Q: What does r²SCAN give for a neutral N-site vacancy in ordered Sc1.5In0.5N in P6_3/mmc (N-rich chemical potentials)?
A: The E_form is 5.01 eV.

Q: What does r²SCAN give for a neutral O-site vacancy in Mn2BiO6 in P-31m (O-rich chemical potentials)?
A: The E_form is 1.85 eV.

Q: What does r²SCAN give for a neutral Te-site vacancy in Sc3SiTe2 in C2/m (Te-rich chemical potentials)?
A: The E_form is 3.72 eV.

Q: What does r²SCAN give for a neutral N-site vacancy in MoTiN2 in Pmmn (N-rich chemical potentials)?
A: The E_form is 2.60 eV.

Task: estimate the r2SCAN+U result for a neutral O vacancy in Li2Mn3Si3O10 in C2/c (O-rich).
Answer: E_form 5.71 eV

Q: What does r²SCAN give for a neutral O vacancy in Sc6IrO12 in R-3 (O-rich)?
A: The E_form is 2.25 eV.

Q: What does r²SCAN give for a neutral Hg-site vacancy in ordered Mg0.5Hg0.5Se in I-42d (Hg-rich chemical potentials)?
A: The E_form is 2.77 eV.

Task: estimate the r²SCAN result for a neutral S vacancy in CuSbS2 in Pnma (S-rich).
Answer: E_form 1.69 eV

Q: What does HSE give for a neutral O vacancy in SrAl4O7 in C2/c (O-rich)?
A: The E_form is 6.17 eV.

Task: estimate the r²SCAN result for a neutral Cd-site vacancy in Cd3Au3Y2 in R3m (Cd-rich chemical potentials).
Answer: E_form 0.20 eV

Q: What does r²SCAN give for a neutral Tb-site vacancy in Pt2MgTb2 in P4/mbm (Tb-rich chemical potentials)?
A: The E_form is 3.41 eV.

Q: What does r2SCAN+rVV10 give for a neutral Zn-site vacancy in Bi2SnZn in I-42d (Zn-rich chemical potentials)?
A: The E_form is 0.37 eV.

Task: estimate the r²SCAN result for a neutral N-site vacancy in AgZr3N in Pm-3m (N-rich chemical potentials).
Answer: E_form 4.99 eV

Task: estimate the r²SCAN result for a neutral Sc vacancy in ScAsS in Pnma (Sc-rich).
Answer: E_form 6.46 eV

Task: estimate the r²SCAN result for a neutral O-site vacancy in strontium lutetium oxide in Pnma (O-rich chemical potentials).
Answer: E_form 7.07 eV

Task: estimate the r²SCAN result for a neutral Zr-site vacancy in ZrTe4 in P4/mcc (Zr-rich chemical potentials).
Answer: E_form 5.17 eV